## Si3N4 (amorphous, 4.3 NH2 + 4.3 NH per nm²), surface N atom (bonded to H, N and Si; donating an H bond to N; 1.6 Å below the adsorbate-free surface's top heavy atom) beside reacted F2 (split into 2 × F (on Si)), 0.86 nm⁻² coverage
r2SCAN ΔSCF on r2SCAN+rVV10 geometries results
remark: its lab check passed, but had no case like this; one small patch, and a learned potential made the glass; the surface is metastable, as it has a lower form; other products may be lower
EB(N 1s) (adsorbate-free surface E_vac = 0, calibrated to one experimental line): 402.25 eV
EB(N 1s) − EB(substrate N 1s): 1.24 eV
initial-state contribution to the substrate-referenced nitrogen 1s binding-energy shift: 0.87 eV
core-hole screening contribution to the N 1s BE shift relative to the substrate signal: 0.37 eV

## Cl-loss channel forming TiCl2(OSiH3)⁻ in DEA to gaseous TiCl3(OSiH3)
CCSD(T)//ωB97X-D3(BJ) results
remark: not checked against measurements; some of this molecule's thresholds have a large triples correction
minimum energy thermochemically required for the reaction at 0 K: 2.50 eV

## elementary step CH2NH2* + * → CH2* + NH2* on Ru(10-15)
RPBE//rev-vdW-DF2 results
remark: not checked against measurements
reaction energy with each species adsorbed separately: -0.54 eV

## reaction Pt(CH3)3(Cp)* → Pt(CH2)(CH3)2(Cp)* + H* on Si-terminated PtSi(011) (axes b < a < c)
rev-vdW-DF2 results
remark: this method missed its lab check
energy barrier for the surface reaction from the adsorbed initial state: 1.14 eV
Ea,app (from the gas-phase reactant): 0.31 eV